Simulation summary

crystal	symmetry	case	functional	remark	result
Si(001)-(2×1) slab with the remaining surface sites passivated by hydrogen	-	band of the antisymmetric deformation of CH3 bonded to Si (2 modes per cell) at the reacting site after the step SiH3CH3(g) → SiH2CH3* + H* (at the two atoms of one dimer (bare Ge and bare Ge)), 2.4 nm² surface cell	r2SCAN+rVV10	not checked against measurements; the product may have lower forms	absolute IR intensity A per cell (E-field perpendicular to the surface) 5.8 km/mol
cleavage of the Si–N bond in the silicon nitride model cluster Si(NH₂)F₂-N(SiH₃)₂ by aqueous OH⁻ in the presence of N(CH₃)₄⁺	-	extra explicit H2O: 3, etchant: 1 mol/L, preassociated, mechanism: associative	PBE0-D3(BJ)/SMD//B3LYP-D4	this method missed its lab check; ωB97M-V's Si-N barriers are far below those from measured etch rates	ΔG‡(25 °C, largest rise from reactants or any earlier minimum) 66.4 kJ mol⁻¹; base-10 logarithm of the per-bond Eyring rate in s⁻¹ at 25 °C and a pre-associated etchant concentration of 1 mol L⁻¹ 1.2
alpha-quartz O₂Si	-	Mg_{Si}–Ge_{Si} pair, energetically preferred configuration in each charge state	r2SCAN meta-GGA	not checked against measurements	lowest principal value of the force dipole tensor at defect charge q = -2, Fermi level at the top of the valence band (positive when it dilates the crystal) 1.3 eV; intermediate principal double-force moment of the defect (elastic dipole, positive = expansive), charge -2, Fermi level at the top of the valence band 3.2 eV; maximum eigenvalue of the elastic dipole tensor Pij for q = -2 and EF = E_VBM (positive = expansive) 7.7 eV
CoSi	#198	free-standing (111) slab, 0.76 nm thick,, top surface Co-terminated (cut 0.71 Å above the next Si layer), bottom surface different, 12 atomic layers, ordered H coverage of 3 nm⁻² on the top surface only	PBEsol on rescaled r2SCAN geometries	functionals differ widely on its moments	DOS(EF) normalised by the number of atoms in the conductor 0.660 states/(eV atom)